DFT (PBE) gives the (11-20) facet of wurtzite AlSb in No. 186 (4.4 Å slab) an electron affinity (EA) of 3.78 eV. In the lab, AlSb (zincblende, F-43m) shows an electron affinity of 3.65 eV.